surface of monoclinic P21/c ZrO2 cut parallel to the (111) plane, with water at a chemical potential of -1.0 eV from a free molecule's energy at 0 K, lowest termination found | r2SCAN+rVV10 (remark: this method missed its lab check) | surface energy 1.08 J/m²
(100) surface of antipolar orthorhombic (Pbca) HfO2, long axis a, bare, lowest termination found | r2SCAN+rVV10 (remark: not checked against measurements) | surface energy 2.24 J/m²
exposed (110) plane of Hf0.5Zr0.5O2 in the polar orthorhombic Pca21 structure, polar axis c, with water at a chemical potential of -1.5 eV from a free molecule's energy at 0 K, lowest termination found | r2SCAN+rVV10 (remark: this method missed its lab check) | surface energy 1.52 J/m²
(001) surface of brookite (Pbca) TiO2, long axis a, with water at a chemical potential of -1.0 eV from a free molecule's energy at 0 K, lowest termination found | r2SCAN+rVV10 (remark: this method missed its lab check) | surface energy 1.05 J/m²